Relaxed structures from a DFT study of NH2 adsorbed on α-cristobalite SiO2(101) with 4.9 OCH3 per nm²

They can include metastable forms and reference structures, such as a clean host or a free molecule. Learned potentials proposed many of the starting structures, and made any amorphous part.

A slab (C8H34NO64Si32, net moment 1 μB), relaxed in r2SCAN+rVV10 with the first 40 atoms held:
139
Lattice="12.8567 0 0 -2.0524 12.6918 0 0 0 27" pbc="T T F"
H 7.08 2.814 5
H 3.353 5.987 5
H -0.375 9.16 5
H 8.755 12.333 5
H 1.73 0.184 5.474
H 10.859 3.357 5.474
H 7.132 6.53 5.474
H 3.405 9.703 5.474
O 5.86 1.102 6.332
O 2.133 4.275 6.332
O 11.262 7.448 6.332
O 7.535 10.621 6.332
Si 6.589 2.542 6.355
Si 2.862 5.715 6.355
Si -0.866 8.888 6.355
Si 8.264 12.061 6.355
Si 2.254 0.294 6.843
O 9.267 0.518 6.773
Si 11.383 3.467 6.843
O 5.539 3.691 6.773
Si 7.656 6.64 6.843
O 1.812 6.864 6.773
Si 3.929 9.813 6.843
O 10.941 10.037 6.773
O 0 2.816 6.898
O 9.129 5.989 6.898
O 5.402 9.162 6.898
O 1.675 12.335 6.898
Si 5.232 0.017 7.345
O 2.383 1.84 7.29
Si 1.505 3.19 7.345
O 11.512 5.013 7.29
Si 10.634 6.363 7.345
O 7.785 8.186 7.29
Si 6.907 9.536 7.345
O 4.058 11.358 7.29
O 7.806 2.577 7.414
O 4.078 5.75 7.414
O 0.351 8.923 7.414
O 9.48 12.096 7.414
Si 9.105 1.719 7.842
Si 5.378 4.89 7.849
Si 1.65 8.064 7.843
Si 10.779 11.237 7.844
O 10.407 2.674 7.866
O 6.678 5.849 7.865
O 2.952 9.021 7.865
O -0.775 12.194 7.865
O 5.254 0.657 8.831
O 1.524 3.842 8.821
O 10.656 6.998 8.831
O 6.933 10.173 8.83
O 8.909 1.113 9.323
O 5.208 4.285 9.339
O 1.454 7.458 9.324
O 10.588 10.638 9.329
Si 4.695 0.403 10.323
O 0.222 2.159 10.323
Si 0.971 3.591 10.313
O 9.32 5.327 10.326
Si 10.092 6.747 10.322
O 5.611 8.491 10.324
Si 6.374 9.914 10.32
O 1.881 11.671 10.323
O -0.062 4.754 10.733
O 9.073 7.928 10.732
O 5.341 11.084 10.733
Si 9.536 1.288 10.802
O 3.669 1.569 10.752
Si 5.802 4.457 10.835
Si 2.071 7.632 10.807
Si -1.654 10.809 10.814
O 11.003 0.624 10.89
O 3.536 6.964 10.902
O -0.188 10.142 10.911
O 7.272 3.803 10.979
O 9.683 2.846 11.194
O 5.934 6.017 11.227
O 2.223 9.193 11.194
O -1.504 12.37 11.208
Si 12.514 1.022 11.318
O 2.208 3.659 11.347
Si 5.046 7.362 11.329
Si 1.329 10.532 11.322
O 5.921 0.448 11.379
Si 8.803 4.193 11.355
O 11.31 6.794 11.382
O 7.589 9.97 11.382
O 8.543 0.533 11.831
Si 3.469 2.774 11.818
Si -0.243 5.95 11.814
O 1.075 6.893 11.839
Si 8.889 9.119 11.816
O 10.207 10.064 11.844
Si 5.17 12.286 11.802
O 4.811 3.688 11.859
O -0.258 1.614 12.822
O 5.134 7.956 12.833
O 1.436 11.11 12.831
O 8.955 4.765 12.856
O 3.087 2.252 13.295
H 6.653 2.61 13.308
O -0.517 5.414 13.311
O 8.602 8.582 13.311
O 4.895 11.769 13.312
H 4.328 0.606 13.624
H 10.315 3.405 13.664
H 0.669 3.743 13.682
H 9.835 6.945 13.681
H 6.018 10.059 13.705
H 0.867 0.189 13.836
H 2.684 9.762 13.806
H 6.355 6.657 13.902
C -0.007 0.829 13.982
C 9.511 4.075 13.978
C 5.383 7.148 13.981
C 1.76 10.321 13.971
H 6.986 1.285 14.15
C 0.46 4.731 14.095
H 1.391 5.304 14.143
H 4.604 6.389 14.105
C 9.587 7.919 14.105
C 5.877 11.071 14.085
H 6.834 11.599 14.067
H 11.983 0.207 14.226
C 3.885 1.45 14.156
H 10.496 8.522 14.178
H 0.95 9.624 14.205
N 6.85 2.297 14.267
H 8.727 3.512 14.49
H 4.676 2.053 14.615
H 9.927 4.823 14.652
H 0.186 1.512 14.809
H 1.902 11 14.812
H 3.235 1.064 14.943
H 5.382 7.803 14.852
H 0.056 4.625 15.102
H 9.167 7.783 15.101
H 5.513 11.028 15.112

A slab (C8H34NO64Si32, net moment 1 μB), relaxed in r2SCAN+rVV10 with the first 40 atoms held:
139
Lattice="12.8567 0 0 -2.0524 12.6918 0 0 0 27" pbc="T T F"
H 7.08 2.814 5
H 3.353 5.987 5
H -0.375 9.16 5
H 8.755 12.333 5
H 1.73 0.184 5.474
H 10.859 3.357 5.474
H 7.132 6.53 5.474
H 3.405 9.703 5.474
O 5.86 1.102 6.332
O 2.133 4.275 6.332
O 11.262 7.448 6.332
O 7.535 10.621 6.332
Si 6.589 2.542 6.355
Si 2.862 5.715 6.355
Si -0.866 8.888 6.355
Si 8.264 12.061 6.355
Si 2.254 0.294 6.843
O 9.267 0.518 6.773
Si 11.383 3.467 6.843
O 5.539 3.691 6.773
Si 7.656 6.64 6.843
O 1.812 6.864 6.773
Si 3.929 9.813 6.843
O 10.941 10.037 6.773
O 0 2.816 6.898
O 9.129 5.989 6.898
O 5.402 9.162 6.898
O 1.675 12.335 6.898
Si 5.232 0.017 7.345
O 2.383 1.84 7.29
Si 1.505 3.19 7.345
O 11.512 5.013 7.29
Si 10.634 6.363 7.345
O 7.785 8.186 7.29
Si 6.907 9.536 7.345
O 4.058 11.358 7.29
O 7.806 2.577 7.414
O 4.078 5.75 7.414
O 0.351 8.923 7.414
O 9.48 12.096 7.414
Si 9.104 1.717 7.843
Si 5.378 4.893 7.844
Si 1.647 8.064 7.841
Si 10.78 11.237 7.845
O 10.406 2.674 7.866
O 6.68 5.849 7.865
O 2.952 9.018 7.866
O -0.775 12.195 7.865
O 5.256 0.659 8.83
O 1.54 3.832 8.829
O 10.665 7 8.83
O 6.93 10.158 8.838
O 8.912 1.102 9.322
O 5.203 4.289 9.33
O 1.423 7.455 9.316
O 10.597 10.638 9.332
Si 4.714 0.396 10.327
O 0.216 2.15 10.308
Si 0.978 3.574 10.317
O 9.341 5.34 10.341
Si 10.115 6.758 10.326
Si 6.394 9.922 10.342
O 1.914 11.658 10.331
O 5.64 8.501 10.398
O -0.051 4.741 10.736
O 9.1 7.938 10.74
O 5.373 11.104 10.746
Si 9.54 1.28 10.8
O 3.673 1.552 10.76
Si 5.812 4.473 10.815
O 3.548 6.937 10.799
Si 2.084 7.61 10.781
Si -1.632 10.81 10.813
O 11.006 0.61 10.893
O 7.28 3.81 10.937
O -0.164 10.146 10.901
O 9.696 2.846 11.167
O 5.94 6.024 11.233
O 2.24 9.169 11.179
O -1.489 12.372 11.207
Si 12.518 1.015 11.309
Si 8.807 4.184 11.327
Si 1.357 10.512 11.32
O 5.939 0.462 11.378
O 2.195 3.614 11.381
O 11.34 6.796 11.381
Si 5.019 7.356 11.352
O 7.627 9.991 11.387
O 8.552 0.553 11.849
Si 3.495 2.767 11.813
O 4.818 3.702 11.834
Si -0.22 5.941 11.813
O 1.11 6.866 11.835
Si 8.917 9.13 11.824
Si 5.181 12.299 11.823
O 10.242 10.064 11.852
O -0.248 1.621 12.811
O 1.465 11.069 12.838
O 8.942 4.716 12.853
O 4.962 7.896 12.87
O 3.233 2.276 13.335
O -0.5 5.406 13.312
O 8.641 8.588 13.32
O 4.889 11.772 13.32
H 4.804 7.176 13.532
H 4.264 0.5 13.687
H 0.705 3.758 13.726
H 9.762 6.884 13.73
H 5.881 9.99 13.743
H 10.37 3.512 13.765
H 2.751 9.719 13.767
H 0.83 0.225 13.909
C 9.364 3.898 13.94
H 6.407 4.308 13.902
C -0.09 0.811 13.971
H 5.189 1.983 14.012
C 1.821 10.259 13.957
H 6.838 11.47 14.011
H 11.916 0.135 14.098
C 4.198 1.52 14.07
H 8.678 3.058 14.093
C 0.493 4.759 14.106
H 1.418 5.343 14.123
C 9.624 7.903 14.094
H 10.584 8.426 14.063
C 5.841 11.026 14.084
H 1.025 9.545 14.186
H 4.173 4.805 14.314
N 4.817 5.6 14.336
H 6.87 5.919 14.499
C 6.138 5.117 14.593
H -0.032 1.476 14.833
H 9.372 4.52 14.836
H 1.962 10.922 14.81
H 3.875 1.497 15.111
H 0.104 4.686 15.123
H 9.269 7.876 15.125
H 5.516 11.05 15.124
H 6.198 4.682 15.603

A slab (C8H34NO64Si32, net moment 1 μB), relaxed in r2SCAN+rVV10 with the first 40 atoms held:
139
Lattice="12.8567 0 0 -2.0524 12.6918 0 0 0 27" pbc="T T F"
H 7.08 2.814 5
H 3.353 5.987 5
H -0.375 9.16 5
H 8.755 12.333 5
H 1.73 0.184 5.474
H 10.859 3.357 5.474
H 7.132 6.53 5.474
H 3.405 9.703 5.474
O 5.86 1.102 6.332
O 2.133 4.275 6.332
O 11.262 7.448 6.332
O 7.535 10.621 6.332
Si 6.589 2.542 6.355
Si 2.862 5.715 6.355
Si -0.866 8.888 6.355
Si 8.264 12.061 6.355
Si 2.254 0.294 6.843
O 9.267 0.518 6.773
Si 11.383 3.467 6.843
O 5.539 3.691 6.773
Si 7.656 6.64 6.843
O 1.812 6.864 6.773
Si 3.929 9.813 6.843
O 10.941 10.037 6.773
O 0 2.816 6.898
O 9.129 5.989 6.898
O 5.402 9.162 6.898
O 1.675 12.335 6.898
Si 5.232 0.017 7.345
O 2.383 1.84 7.29
Si 1.505 3.19 7.345
O 11.512 5.013 7.29
Si 10.634 6.363 7.345
O 7.785 8.186 7.29
Si 6.907 9.536 7.345
O 4.058 11.358 7.29
O 7.806 2.577 7.414
O 4.078 5.75 7.414
O 0.351 8.923 7.414
O 9.48 12.096 7.414
Si 9.105 1.718 7.843
Si 5.376 4.89 7.843
Si 1.65 8.065 7.848
Si 10.777 11.238 7.84
O 10.407 2.674 7.865
O 6.678 5.847 7.865
O 2.953 9.021 7.865
O -0.773 12.19 7.867
O 5.262 0.639 8.838
O 1.54 3.831 8.828
O 10.668 7.002 8.829
O 6.933 10.168 8.833
O 8.912 1.113 9.325
O 5.182 4.271 9.32
O 1.467 7.479 9.34
O 10.554 10.642 9.322
Si 4.728 0.385 10.339
O 0.243 2.118 10.295
Si 0.985 3.554 10.317
O 9.329 5.315 10.294
Si 10.104 6.732 10.316
O 5.611 8.496 10.339
Si 6.384 9.915 10.329
O 1.956 11.631 10.372
O 3.685 1.542 10.749
O -0.058 4.707 10.74
O 9.08 7.904 10.736
O 5.368 11.095 10.75
Si 9.548 1.288 10.8
Si 5.805 4.438 10.801
Si 2.065 7.625 10.836
O -0.195 10.122 10.828
Si -1.663 10.792 10.794
O 11.013 0.617 10.876
O 7.273 3.772 10.892
O 3.542 6.979 10.93
O 9.693 2.848 11.191
O 5.951 6.001 11.18
O -1.505 12.342 11.226
Si 12.524 1.004 11.309
Si 8.786 4.181 11.303
Si 5.068 7.344 11.328
O 2.182 9.175 11.287
Si 1.291 10.524 11.332
O 5.951 0.455 11.394
O 2.201 3.596 11.379
O 11.317 6.756 11.381
O 7.607 9.953 11.383
O 8.57 0.541 11.844
Si 3.499 2.747 11.82
O 4.818 3.69 11.837
Si -0.243 5.902 11.82
O 1.078 6.84 11.842
Si 8.901 9.096 11.818
O 10.226 10.032 11.84
Si 5.198 12.295 11.826
O -0.256 1.618 12.806
O 8.88 4.779 12.805
O 1.243 11.144 12.83
O 5.197 7.888 12.85
O 3.218 2.216 13.319
O -0.529 5.367 13.316
O 8.624 8.561 13.316
O 4.94 11.767 13.331
H 0.714 3.752 13.745
H 9.789 6.885 13.724
H 6.138 10.111 13.742
H -0.597 10.628 13.658
H 4.317 0.507 13.77
H 6.601 6.684 13.798
H 10.077 3.458 13.872
H 3.623 8.959 13.931
C 0.473 10.536 13.868
H 1.085 0.576 13.99
C 0.028 0.849 13.97
C 9.119 3.977 13.958
C 5.591 7.068 13.954
H 0.731 9.48 13.987
H 10.221 12.634 14.01
C 4.198 1.539 14.108
H 5.165 2.047 14.055
H 8.319 3.245 14.101
C 0.466 4.743 14.128
H 4.897 6.234 14.087
C 9.608 7.892 14.105
H 10.55 8.447 14.109
C 5.956 11.124 14.107
H 6.889 11.692 14.07
H 1.373 5.352 14.169
H 3.234 10.453 14.299
N 3.278 9.518 14.723
H -0.199 1.466 14.839
H 9.15 4.642 14.822
H 5.571 7.692 14.847
H 0.701 11.053 14.8
H 3.851 1.546 15.141
H 0.057 4.651 15.134
H 9.226 7.833 15.124
H 5.602 11.077 15.136

A slab (C8H32O64Si32), relaxed in r2SCAN+rVV10 with the first 40 atoms held:
136
Lattice="12.8567 0 0 -2.0524 12.6918 0 0 0 27" pbc="T T F"
H 7.08 2.814 5
H 3.353 5.987 5
H -0.375 9.16 5
H 8.755 12.333 5
H 1.73 0.184 5.474
H 10.859 3.357 5.474
H 7.132 6.53 5.474
H 3.405 9.703 5.474
O 5.86 1.102 6.332
O 2.133 4.275 6.332
O 11.262 7.448 6.332
O 7.535 10.621 6.332
Si 6.589 2.542 6.355
Si 2.862 5.715 6.355
Si -0.866 8.888 6.355
Si 8.264 12.061 6.355
Si 2.254 0.294 6.843
O 9.267 0.518 6.773
Si 11.383 3.467 6.843
O 5.539 3.691 6.773
Si 7.656 6.64 6.843
O 1.812 6.864 6.773
Si 3.929 9.813 6.843
O 10.941 10.037 6.773
O 0 2.816 6.898
O 9.129 5.989 6.898
O 5.402 9.162 6.898
O 1.675 12.335 6.898
Si 5.232 0.017 7.345
O 2.383 1.84 7.29
Si 1.505 3.19 7.345
O 11.512 5.013 7.29
Si 10.634 6.363 7.345
O 7.785 8.186 7.29
Si 6.907 9.536 7.345
O 4.058 11.358 7.29
O 7.806 2.577 7.414
O 4.078 5.75 7.414
O 0.351 8.923 7.414
O 9.48 12.096 7.414
Si 9.104 1.718 7.844
Si 5.377 4.891 7.844
Si 1.65 8.064 7.844
Si 10.779 11.237 7.844
O 10.407 2.674 7.865
O 6.679 5.848 7.865
O 2.952 9.02 7.865
O -0.775 12.194 7.865
O 5.26 0.653 8.831
O 1.533 3.827 8.831
O 10.661 7 8.831
O 6.935 10.173 8.831
O 8.91 1.115 9.327
O 5.183 4.288 9.327
O 1.456 7.461 9.327
O 10.586 10.635 9.328
Si 4.69 0.406 10.319
O 0.189 2.16 10.319
Si 0.963 3.579 10.319
O 9.318 5.333 10.319
Si 10.092 6.752 10.319
O 5.59 8.506 10.318
Si 6.365 9.925 10.319
O 1.863 11.679 10.319
O 3.67 1.587 10.725
O -0.057 4.759 10.724
O 9.072 7.932 10.724
O 5.345 11.105 10.725
Si 9.518 1.292 10.814
Si 5.791 4.465 10.814
Si 2.064 7.637 10.814
Si -1.663 10.811 10.815
O 10.984 0.624 10.918
O 7.256 3.796 10.918
O 3.529 6.969 10.918
O -0.198 10.143 10.92
O 9.666 2.853 11.201
O 5.94 6.027 11.201
O 2.212 9.199 11.2
O -1.516 12.373 11.202
Si 12.5 1.022 11.323
Si 8.773 4.195 11.323
Si 5.046 7.367 11.322
Si 1.32 10.54 11.323
O 5.902 0.443 11.387
O 2.175 3.616 11.387
O 11.304 6.789 11.387
O 7.576 9.962 11.387
O 8.521 0.549 11.844
Si 3.48 2.772 11.814
O 4.793 3.723 11.844
Si -0.247 5.945 11.814
O 1.066 6.895 11.844
Si 8.882 9.118 11.814
O 10.195 10.069 11.844
Si 5.155 12.291 11.814
O -0.248 1.609 12.829
O 8.882 4.78 12.829
O 5.155 7.954 12.829
O 1.431 11.124 12.831
O 3.204 2.223 13.308
O -0.523 5.396 13.308
O 8.606 8.568 13.308
O 4.879 11.742 13.308
H 4.381 0.556 13.72
H 0.655 3.731 13.724
H 9.784 6.903 13.723
H 6.055 10.076 13.724
H 2.692 9.824 13.848
H 0.984 0.295 13.864
H 10.117 3.467 13.861
H 6.396 6.647 13.862
C 0.022 0.803 13.971
C 9.155 3.973 13.97
C 5.431 7.147 13.97
C 1.726 10.319 13.968
H 12.091 0.059 14.123
C 4.196 1.565 14.095
H 5.135 2.126 14.091
H 8.368 3.228 14.123
C 0.469 4.74 14.096
H 1.408 5.302 14.091
H 4.648 6.398 14.121
C 9.598 7.912 14.096
H 10.537 8.474 14.091
H 0.949 9.565 14.128
C 5.871 11.085 14.096
H 6.81 11.646 14.09
H 0.062 1.462 14.838
H 9.194 4.631 14.838
H 5.466 7.806 14.838
H 1.767 10.977 14.836
H 3.821 1.509 15.117
H 0.093 4.686 15.118
H 9.223 7.858 15.118
H 5.496 11.032 15.119

A slab (C8H32O64Si32), relaxed in r2SCAN+rVV10 with the first 40 atoms held:
136
Lattice="12.8567 0 0 -2.0524 12.6918 0 0 0 27" pbc="T T F"
H 7.08 2.814 5
H 3.353 5.987 5
H -0.375 9.16 5
H 8.755 12.333 5
H 1.73 0.184 5.474
H 10.859 3.357 5.474
H 7.132 6.53 5.474
H 3.405 9.703 5.474
O 5.86 1.102 6.332
O 2.133 4.275 6.332
O 11.262 7.448 6.332
O 7.535 10.621 6.332
Si 6.589 2.542 6.355
Si 2.862 5.715 6.355
Si -0.866 8.888 6.355
Si 8.264 12.061 6.355
Si 2.254 0.294 6.843
O 9.267 0.518 6.773
Si 11.383 3.467 6.843
O 5.539 3.691 6.773
Si 7.656 6.64 6.843
O 1.812 6.864 6.773
Si 3.929 9.813 6.843
O 10.941 10.037 6.773
O 0 2.816 6.898
O 9.129 5.989 6.898
O 5.402 9.162 6.898
O 1.675 12.335 6.898
Si 5.232 0.017 7.345
O 2.383 1.84 7.29
Si 1.505 3.19 7.345
O 11.512 5.013 7.29
Si 10.634 6.363 7.345
O 7.785 8.186 7.29
Si 6.907 9.536 7.345
O 4.058 11.358 7.29
O 7.806 2.577 7.414
O 4.078 5.75 7.414
O 0.351 8.923 7.414
O 9.48 12.096 7.414
Si 9.104 1.718 7.844
Si 5.377 4.891 7.844
Si 1.65 8.064 7.844
Si 10.779 11.237 7.844
O 10.407 2.674 7.865
O 6.679 5.848 7.865
O 2.952 9.02 7.865
O -0.775 12.194 7.865
O 5.26 0.653 8.831
O 1.533 3.827 8.83
O 10.661 7 8.83
O 6.935 10.173 8.83
O 8.909 1.115 9.327
O 5.184 4.289 9.328
O 1.456 7.461 9.327
O 10.585 10.636 9.328
Si 4.69 0.406 10.319
O 0.19 2.16 10.318
Si 0.963 3.579 10.319
O 9.317 5.333 10.318
Si 10.092 6.752 10.319
O 5.591 8.506 10.318
Si 6.365 9.925 10.319
O 1.863 11.68 10.32
O 3.671 1.587 10.724
O -0.057 4.759 10.725
O 9.072 7.932 10.725
O 5.345 11.106 10.725
Si 9.519 1.292 10.813
Si 5.792 4.465 10.815
Si 2.064 7.638 10.813
Si -1.663 10.812 10.816
O 10.984 0.623 10.917
O 7.257 3.797 10.92
O 3.53 6.97 10.919
O -0.198 10.144 10.92
O 9.667 2.853 11.2
O 5.939 6.027 11.202
O 2.212 9.2 11.199
O -1.516 12.373 11.204
Si 12.5 1.023 11.322
Si 8.774 4.195 11.323
Si 5.046 7.368 11.323
Si 1.319 10.541 11.323
O 5.902 0.444 11.387
O 2.175 3.617 11.387
O 11.304 6.789 11.387
O 7.577 9.963 11.387
O 8.521 0.55 11.844
Si 3.48 2.772 11.814
O 4.793 3.723 11.845
Si -0.247 5.945 11.813
O 1.066 6.896 11.843
Si 8.882 9.118 11.814
O 10.195 10.068 11.844
Si 5.155 12.291 11.814
O -0.25 1.613 12.827
O 8.885 4.779 12.83
O 5.156 7.956 12.829
O 1.43 11.123 12.831
O 3.204 2.223 13.308
O -0.522 5.396 13.308
O 8.605 8.569 13.308
O 4.88 11.742 13.308
H 4.379 0.556 13.723
H 0.66 3.735 13.723
H 9.785 6.905 13.722
H 6.061 10.079 13.723
H 10.149 3.481 13.847
H 0.948 0.275 13.871
H 6.388 6.637 13.858
H 2.703 9.837 13.852
C -0.001 0.807 13.974
C 9.183 3.976 13.968
C 5.431 7.151 13.971
C 1.729 10.317 13.967
H 12.049 0.084 14.129
C 4.196 1.565 14.096
H 5.135 2.126 14.09
H 8.406 3.223 14.131
C 0.471 4.742 14.096
H 1.408 5.307 14.093
H 4.639 6.414 14.132
C 9.597 7.912 14.097
H 10.535 8.476 14.095
H 0.962 9.551 14.118
C 5.873 11.087 14.096
H 6.811 11.651 14.091
H 0.053 1.47 14.838
H 9.227 4.636 14.834
H 5.482 7.813 14.836
H 1.754 10.972 14.838
H 3.82 1.512 15.118
H 0.095 4.687 15.118
H 9.219 7.855 15.118
H 5.498 11.033 15.118
